{"formula": "HfZrCN", "sg": "P3m1", "case": "W substituting for Hf (next to 6 C), 1 in 8", "xc": "GGA-PBEsol", "D(E) averaged from about 0.4 eV below to about 0.4 eV above E_F [states/eV per atom]": 0.279}
{"formula": "SrCuGe", "sg": "P4/nmm", "case": "substitutional Li on the Cu site (Li(Cu)), site fraction 1/8", "xc": "HSE06 hybrid DFT", "remark": "doubtful: it includes the strain energy of another functional's geometry", "substitutional energy [eV]": -0.2}
{"formula": "ScIrRh6", "sg": "Fm-3m", "case": "Zr substituting for Sc, 1 in 4", "xc": "r2SCAN meta-GGA", "substitutional energy [eV]": 0.1}
{"formula": "Sb4Te3", "sg": "R-3m", "case": "substitutional Cr on the Sb site (Cr(Sb)) (3-fold site), site fraction 1/16", "xc": "GGA-PBEsol", "remark": "doubtful: the moment doesn't fit the electron count, so bands are partly filled on this k-mesh", "calculated gap between the highest occupied and lowest unoccupied levels [eV]": 0.000}
{"formula": "MgZr2Al", "sg": "I4/mmm", "xc": "v2-sregTM", "D(E) averaged from about 0.4 eV below to about 0.4 eV above E_F [states/eV per atom]": 0.861}
{"formula": "Sc5Ru4Au", "sg": "P4/mmm", "xc": "DFT-LDA", "D(E) averaged from about 0.2 eV below to about 0.2 eV above E_F [states/eV per atom]": 0.586}
{"formula": "HfTiSi2O8", "sg": "C222", "case": "neutral O vacancy (site 2 of 3), 48-atom cell, from the pure elements", "xc": "MS0", "remark": "doubtful: it includes the strain energy of another functional's geometry", "defect formation enthalpy ΔH_f [eV]": 5.9}
{"formula": "SrMgLaIn", "sg": "P4mm", "case": "(110) surface plane, 11.1 Å thick", "xc": "HSE06 hybrid DFT", "D(E) averaged from about 0.2 eV below to about 0.2 eV above E_F [states/eV per atom]": 0.757}
{"formula": "LaFeCN", "sg": "P4/nmm", "xc": "HSE06 hybrid DFT", "D(E) averaged from about 0.2 eV below to about 0.2 eV above E_F [states/eV per atom]": 0.218}
{"formula": "Au5Cu4Ge", "sg": "P4/mmm", "case": "(110) surface plane, 6.6 Å thick", "xc": "GGA-PBEsol", "specific surface energy [J/m2]": 1.1}
{"formula": "KCrS2", "sg": "R3m", "case": "neutral K interstitial (K(i)), periodic cell with 28 atoms", "xc": "PBEsol+DMFT", "highest long-lived on-site d-electron moment in the paramagnetic (PM) phase [μ_B]": 3.419, "largest equal-time local magnetic moment of any d shell [μ_B]": 3.590}
{"formula": "Zr3GeO8", "sg": "I-42m", "case": "neutral Li interstitial, 24-atom cell, from the pure elements", "xc": "GGA-PBEsol", "defect formation enthalpy ΔH_f [eV]": 1.5}
{"formula": "TlIO4", "sg": "I41/a", "case": "(100) surface plane, 8.8 Å thick", "xc": "r2SCAN meta-GGA", "calculated band gap E_g [eV]": 2.3}
{"formula": "V2W2CN3", "sg": "Fmm2", "case": "substitutional O on the N site (O(N)) (next to 4 V and 2 W), site fraction 1/9", "xc": "HSE06 hybrid DFT", "substitutional energy [eV]": -0.2}
{"formula": "WTaAs3", "sg": "C2/m", "case": "(100) surface plane, 22.1 Å thick", "xc": "r2SCAN+SOC", "remark": "doubtful: it includes the strain energy of another functional's geometry", "specific surface energy [J/m2]": 0.7}
{"formula": "CsNa2H3", "sg": "Immm", "case": "substitutional Pb on the Na site (Pb(Na)), site fraction 1/18", "xc": "mBEEF", "total spin moment per cell [μ_B]": 0.998, "largest local magnetic moment (spin contribution) [μ_B]": 0.254}
{"formula": "TlInF3", "sg": "C2/m", "case": "(010) surface plane, 4.4 Å thick", "xc": "GGA-PBEsol", "CBM depth below vacuum [eV]": 3.4}
{"formula": "AgIn3Sn2S8", "sg": "R3m", "case": "substitutional Pb on the Sn site (Pb(Sn)) (6-fold site), site fraction 1/4", "xc": "HSE06 hybrid DFT", "remark": "doubtful: it includes the strain energy of another functional's geometry", "substitutional energy [eV]": -0.4}
{"formula": "Fe6AlSi5", "sg": "Immm", "case": "(001) surface plane, 5.8 Å thick", "xc": "GGA-PBEsol", "mean nearest-neighbour distance [Å]": 2.375, "distance between the top and bottom atomic planes of the slab [Å]": 4.107, "minimum atomic pair distance r_min [Å]": 2.353}
{"formula": "MgSbSe2Br", "sg": "C2/m", "case": "(010) surface, 7.9 Å film", "xc": "HSE06 hybrid DFT", "calculated lowest direct bandgap [eV]": 2.491}
{"formula": "AlB2N2P", "sg": "I-4m2", "case": "(100) surface plane, 4.5 Å thick", "xc": "DFT-LDA", "work function Φ [eV]": 5.3}
{"formula": "HfNb3WC5", "sg": "R3m", "case": "substitutional Zr on the Hf site (Zr(Hf)), site fraction 1/4", "xc": "r2SCAN+D3(BJ)-ATM+SOC", "remark": "doubtful: it includes the strain energy of another functional's geometry", "substitutional energy [eV]": 0.1}
{"formula": "EuRu2As2", "case": "(101) film, about 8 Å thick, with Sb for the outermost As", "xc": "GGA-PBEsol", "net spin moment [Bohr magnetons per atom]": 1.4}
{"formula": "ordered CdS0.2Te0.8", "sg": "Cm", "case": "neutral vacancy on the Te sublattice (V(Te)) (site 4 of 4), periodic cell with 30 atoms", "xc": "r2SCAN meta-GGA", "mean outward relaxation of the nearest neighbours around the defect [Å]": -0.437, "largest displacement of a host atom [Å]": 0.917}
{"formula": "LaRhPdSbAs", "sg": "P4/nmm", "case": "(100) surface plane, 17.9 Å thick", "xc": "r2SCAN+SOC", "calculated band gap E_g [eV]": 0.0}
{"formula": "BaPdZn2", "sg": "R3m", "xc": "HSE06 hybrid DFT", "D(E) averaged from about 0.4 eV below to about 0.4 eV above E_F [states/eV per atom]": 0.442}
{"formula": "Mg6Rh2Pt", "sg": "P-3m1", "case": "substitutional Ir on the Pt site (Ir(Pt)), site fraction 1/4", "xc": "OFR2", "remark": "doubtful: it includes the strain energy of another functional's geometry", "substitutional energy [eV]": 1.0}
{"formula": "SrPtAgGa2", "sg": "P4/nmm", "case": "(100) surface, 6.6 Å film", "xc": "HSE06 hybrid DFT", "remark": "doubtful", "D(E) averaged from about 0.2 eV below to about 0.2 eV above E_F [states/eV per atom]": 0.374}
{"formula": "Ni8Cu", "sg": "I4/mmm", "xc": "GGA-PBEsol", "S-wave velocity of the polycrystalline material [km s⁻¹]": 3.239, "Debye temperature (elastic) [K]": 492.7}
{"formula": "AgAl", "sg": "Fd-3m", "xc": "MS-PBEl", "D(E) averaged from about 0.2 eV below to about 0.2 eV above E_F [states/eV per atom]": 0.289}
{"formula": "TiAu2", "sg": "I4/mmm", "case": "substitutional Bi on the Ti site (Bi(Ti)), site fraction 1/9", "xc": "GGA-PBEsol", "D(E) averaged from about 0.4 eV below to about 0.4 eV above E_F [states/eV per atom]": 0.632, "DOS spin polarization near E_F [%]": 20.31, "total spin moment per cell [μ_B]": 2.53, "largest local magnetic moment (spin contribution) [μ_B]": 0.341}
{"formula": "Ti4Zr2CoRh5", "sg": "I4/mmm", "xc": "GGA-PBEsol", "crystal density [g/cm³]": 8.708, "mean nearest-neighbour distance [Å]": 2.637, "a-axis length [Å]": 4.229, "lattice constant c [Å]": 20.20, "average distance d_avg from Co to the 4 nearest atoms [Å]": 2.624, "average distance d_avg from Rh to the 4 nearest atoms [Å]": 2.584}